anticotunnite magnesium silicide, (010) surface, 10.4 Å film / DFT (LDA) / electron work function: 4.1 eV